Au4OS [P-43m]
functional: PBEsol
remark: doubtful
energy of formation: 0.03 eV per atom

Pd2FeMn [Pmmm]
functional: PW91
remark: not the ground state; doubtful: it includes the strain energy of another functional's geometry
energy of formation: -0.14 eV per atom